crystal, space group, system, functional, remark, isotropic ²⁹Si hyperfine coupling a [MHz], axial ²⁹Si hyperfine coupling b (A∥ = a + 2b) [MHz]
diamond cubic Si, Fd-3m, "Au on Si's site next to interstitial Na, charge +1, spin 1/2, about Cs symmetry, nucleus: Si with 4 Si at 2.35 to 2.36 Å, 3.77 Å from the atom with the most spin, mean of 2 alike", PBEsol on HSE06 geometries, the ground state is unsure; the isotropic part lacks core polarization, -15.2, -4.15
4H-carborundum, -, "Cd substituting for Si, 4H polytype, charge 0, spin 1, on the hexagonal site of Si, about Cs symmetry, nucleus: Si with 4 C at 1.85 to 1.89 Å, 1.85 Å from the atom with the most spin, mean of 2 alike", PBEsol on HSE06 geometries, "rough, as it's sensitive to the k-mesh; the isotropic part lacks core polarization", 7.95, -0.84